First-principles data

crystal & system & method & remark & formation energy from the H-passivated site (charge +1) [eV] & formation energy from the H-passivated site (charge 0) [eV] & formation energy from the H-passivated site (charge -1) [eV] \\
\hline
nitrided SiO2 on Si(110) & Si dangling bond (backed by three Si, a centre of the Pb family) near the interface, 1.0 Å into the Si from interface 2, Fermi level at the VBM of Si, against H2 molecules & HSE & one site in one model; not checked against measurements & 1.07 & 1.15 & 2.07 \\